{"compound": "W4Ni3", "space_group": "No. 8", "system": "(010) facet, 6.6 Å slab", "method": "hybrid DFT (HSE06)", "remark": "doubtful: it includes the strain energy of another functional's geometry", "γ_surf [J/m²]": 2.87}
{"compound": "MgHf2Ni4Al", "space_group": "No. 164", "system": "(10-10) facet, 10.7 Å slab", "method": "N12", "remark": "doubtful: it includes the strain energy of another functional's geometry", "γ_surf [J/m²]": 2.42}
{"compound": "Cs2CaCdI6", "space_group": "No. 164", "system": "(10-10) facet, 14.3 Å slab", "method": "PET-OMat-S (machine-learned potential)", "γ_surf [J/m²]": 0.03}
{"compound": "Ba2Sn3O8", "space_group": "C2/m", "system": "(110) surface, 11.4 Å film", "method": "optPBE-vdW", "remark": "doubtful: it includes the strain energy of another functional's geometry", "γ_surf [J/m²]": 0.87}
{"compound": "Nb2Sn3", "space_group": "No. 64", "system": "(010) facet, 10.1 Å slab", "method": "DFT (r2SCAN)", "γ_surf [J/m²]": 1.04}
{"compound": "InGa3N2As2", "space_group": "No. 160", "system": "(11-20) facet, 7.2 Å slab", "method": "DFT (PBEsol)", "γ_surf [J/m²]": 0.09}
{"compound": "Gd2Ge2O7", "space_group": "No. 12", "system": "(110) facet, 5.5 Å slab", "method": "DFT (r2SCAN)", "remark": "doubtful: it includes the strain energy of another functional's geometry", "γ_surf [J/m²]": 1.09}
{"compound": "Ni3Cu2Al5", "space_group": "No. 65", "system": "(100) facet, 6.1 Å slab", "method": "DFT (PBEsol)", "γ_surf [J/m²]": 1.56}
{"compound": "Na3GaI4", "space_group": "No. 139", "system": "(100) facet, 16.0 Å slab", "method": "MACE-MPA-0 (machine-learned potential)", "γ_surf [J/m²]": 0.08}
{"compound": "Y2Pd2In", "space_group": "No. 127", "system": "(100) facet, 15.3 Å slab", "method": "PET-OMAD-S (machine-learned potential)", "γ_surf [J/m²]": 1.29}
{"compound": "CdSnCl6", "space_group": "No. 148", "system": "(11-20) facet, 9.4 Å slab", "method": "revTPSS", "remark": "doubtful: it includes the strain energy of another functional's geometry", "γ_surf [J/m²]": 0.18}
{"compound": "Sc5AlN6", "space_group": "No. 65", "system": "(010) facet, 6.6 Å slab", "method": "vdW-DF3-opt2", "remark": "doubtful: it includes the strain energy of another functional's geometry", "γ_surf [J/m²]": 1.38}